Calculated properties

Compound, Symmetry, Case, Method, Remark, Result
trigonal Cd3S2Te (11-20), "P3m1, #156", 6.4 Å slab, HSE06, -, electron affinity 3.70 eV
monoclinic Ta4TiV3Fe4, "P2/m, #10", -, r2SCAN, -, mean interatomic distance between vanadium and its 6 nearest neighbouring atoms 2.437 Å; mean interatomic distance between titanium and its 6 nearest neighbouring atoms 2.465 Å
monoclinic Ta2S3 (110), "P21/m, #11", 11.4 Å slab, GAM, doubtful: it includes the strain energy of another functional's geometry, surface energy σ 1.04 J/m²
monoclinic SrAg2Te2 (001), "C2/c, #15", 10.1 Å slab, optPBE-vdW, doubtful: it includes the strain energy of another functional's geometry, surface energy σ 0.27 J/m²
tetragonal Y2Ir3GaSi4, "P-4m2, #115", "Al substituting for Ga, 1 of 4 replaced", r2SCAN-L, -, D(E) averaged from about 0.4 eV below to about 0.4 eV above E_F 0.461 states/eV per atom
trigonal Nb3WCN3, "P3m1, #156", -, r2SCAN+D3(BJ)-ATM, -, mean atomic volume 10.7 Å3/atom
Zr4AuSnC2, P-6m2, "neutral C interstitial, 32-atom cell", r2SCAN, -, greatest distance moved by any host atom 0.230 Å
Pb2Cd2SnSe5, C2/m, "neutral Cd vacancy, 30-atom cell, from the pure elements", PBEsol, -, formation enthalpy 1.11 eV
monoclinic Mg2ZnN2, "C2/m, #12", "neutral Mg on the Zn site, relative to the pure elements, supercell of 40 atoms", PBEsol, -, formation enthalpy -0.85 eV
BaHfS3, Pnma, "(001) surface, 13.8 Å film", PBEsol, -, ionization potential (IP) 5.77 eV
orthorhombic ordered Cd0.75Zn0.25S0.5Se0.5, "Cmm2, #35", "As substituting for Se, 1 of 8 replaced", PET-OMat-S (machine-learned potential), -, substitutional energy 1.74 eV
VPO5, P4/nmm, "sheet, 2 layers", r2SCAN, -, ionization potential (IP) 7.96 eV
Ba5Bi2OTe, P4/mmm, "I substituting for Te, 1 in 4", r2SCAN+SOC, doubtful: it includes the strain energy of another functional's geometry, substitutional energy 0.63 eV
IrPt8, I4/mmm, "(110) surface, 11.7 Å film", vdW-DF2, -, E_vac − E_F 5.62 eV
rhombohedral ordered SnS1.5Se0.25Te0.25, "R3m, #160", -, PBE0, -, calculated widest gap in the density of states around E_F 1.643 eV; calculated E_gap (HOMO-LUMO) 1.643 eV
cubic MgCr5Se8, "F-43m, #216", -, SevenNet-0 (machine-learned potential), -, incompressibility 65 GPa
tetragonal PtNi5Al6, "P4/mmm, #123", "neutral Ni vacancy defect (site 3 of 3), 48-atom supercell", vdW-DF2, -, D(E) averaged from about 0.4 eV below to about 0.4 eV above E_F 0.397 states/eV per atom
tetragonal Ba5Zn4Ga (101), "P4/mmm, #123", 11.7 Å slab, r2SCAN, doubtful, D(E) averaged from about 0.2 eV below to about 0.2 eV above E_F 0.869 states/eV per atom
tetragonal Ti2PdIn, "P4/mmm, #123", "neutral Pd vacancy defect, 32-atom supercell", r2SCAN, -, average outward breathing displacement of the defect's nearest neighbours 0.013 Å; greatest distance moved by any host atom 0.035 Å
triclinic ordered Ag2BiSbTe0.5Se3.5, "P1, #1", pair arrangement: intermediate, r2SCAN, -, shortest Te–Te distance 4.456 Å
NiTa2O6, P42/mnm, "Mn substituting for Ta, 1 in 8", r2SCAN+rVV10, doubtful: it includes the strain energy of another functional's geometry, substitutional energy 5.55 eV
Ta2CN, P-6m2, -, optB88-vdW, -, D(E) averaged from about 0.4 eV below to about 0.4 eV above E_F 0.509 states/eV per atom
hexagonal Ga3Bi, "P63/mmc, #194", -, r2SCAN, doubtful: it relaxed to a cell whose proportions differ from the given one's by over 8%, formation energy from the elements 0.19 eV per atom
tetragonal PdSi3P4, "I-42m, #121", "Bi substituting for Si (site 2 of 2), 1 of 12 replaced", MACE-MPA-0+D3(BJ) (machine-learned potential), -, substitutional energy 1.37 eV